Compound & Symmetry & System & lab value & Functional & Remark & Result \\
\hline
half-Heusler MnNiSb & F-43m & - & density 7530 kg/m³ (C1_b half-Heusler), a = 5.92 Å (C1_b half-Heusler) & GGA-PBE & - & density 7.578 g/cm³; mean distance to the nearest neighbour 2.559 Å; lattice constant a 5.909 Å; mean distance from the Ni site to its 8 nearest neighbours 2.559 Å \\
InGaAl2Sb4 & Pmm2 & - & - & DFT-LDA & - & formation energy -0.16 eV/atom \\
lead zirconate (PbZrO$_{3}$) & Amm2 & under uniaxial strain of +1.5% in the [010] direction, other dimensions fixed & - & GGA-PBEsol & - & mean distance to the nearest neighbour 2.101 Å; shortest distance from Pb to its first shell of neighbours 2.347 Å; longest distance from Pb to its first shell of neighbours 2.649 Å \\
AlAgCu$_{2}$ & P-3m1 & - & - & GGA-PBEsol & - & elastic constant C33 235.9 GPa; elastic constant C44 46.07 GPa; resistivity times mean free path, ρλ (mean over directions) 9.497 10⁻¹⁶ Ω m²; resistivity times mean free path, ρλ (in the basal plane) 8.696 10⁻¹⁶ Ω m²; resistivity times mean free path, ρλ (along c) 11.64 10⁻¹⁶ Ω m²; Poisson's ratio (Hill average) 0.346 \\
YGaO$_{3}$ & R32 & - & - & DFT-LDA & - & formation energy -2.98 eV/atom \\
Hf2Ti2MoN5 & R3m & - & - & SevenNet-0 (machine-learned potential) & - & volume 10.5 Å³/atom \\
MgCoO$_{2}$ & Pmmm & with the lattice vectors of CdCoO$_{2}$ & - & GGA-PBE & - & mean distance to the nearest neighbour 2.269 Å; mean distance from the Mg site to its 6 nearest neighbours 2.285 Å \\
iron arsenic sulfide (FeAsS) & P2$_{1}$/c & biaxial ε$_{∥}$ = +1%, (100) plane & - & GGA-PBE & - & electron effective mass 2.87 m_e \\
Na$_{2}$LiS$_{3}$ & Amm2 & - & - & SevenNet-l3i5 (machine-learned potential) & without LO-TO splitting & highest zone-center phonon 422 cm-1 \\
Mg$_{2}$MnGaO$_{5}$ & Ima2 & - & - & r²SCAN & - & largest spin moment on one atom 3.650 μB \\
CdZnO2 & Cm & -3% biaxial strain in the (001) plane & - & r²SCAN & - & mean in-plane stress, positive in tension -3.884 GPa \\
MgCdAl$_{4}$O$_{8}$ & F-43m & - & - & HSE06@PBE & - & calculated band gap 5.29 eV \\